Ca4Ag2AuBi (space group R-3m)
functional: HSE
theoretical energy gap: 0.00 eV

SnGeSi4 (space group P-3m1), neutral Ge self-interstitial, 36-atom supercell, referenced to the pure elements
functional: vdW-DF3-opt1
remark: doubtful: it includes the strain energy of another functional's geometry
energy of formation: 2.76 eV

Ti3Ni2Si4 (space group C2/m)
functional: GGA-PBEsol
bulk modulus: 166 GPa

La3BiTe2 (space group C2/m)
functional: PET-OMAD-S (machine-learned potential)
average volume per atom: 33.6 Å^3/atom

RuPtP (space group F-43m)
functional: PET-MAD-S 1.6 (machine-learned potential)
formation energy from the elements: -0.52 eV atom⁻¹

YBiSe(100) slab (space group P4/nmm), t_film = 6.3 Å
functional: r²SCAN
remark: doubtful
density of states N(E) averaged over approximately EF ± 0.2 eV: 0.648 states/eV per atom

YZr2Ga9 (space group P4/mmm), Nb incorporated on the Zr sublattice, site fraction 1/4
functional: LDA
density of states N(E) averaged over approximately EF ± 0.4 eV: 0.407 states/eV per atom

Ba2CaMgPt4Ga4 (space group C2/m)
functional: r²SCAN
remark: doubtful: it includes the strain energy of another functional's geometry
energy of mixing ΔE_mix (reference states: BaCaPt2Ga2 and BaMgPt2Ga2, both in space group P-3m1): 16.22 meV/atom

CsK3Na4Se2Te2 (space group I4mm)
functional: rev-vdW-DF2
remark: doubtful
hole effective mass (harmonic mean over directions): 1.084 m_e

CsVS2(001) slab (space group C2/c), t_film = 10.3 Å
functional: MS1
E_vac − E_VBM: 4.22 eV

Nb6Mo(100) slab (space group C2/m), t_film = 15.3 Å
functional: HSE
E_vac − EF: 3.93 eV

Ba2HfS2Se2(100) slab (space group I4/mmm), t_film = 9.8 Å
functional: HSE
surface energy per unit area: 0.49 J/m^2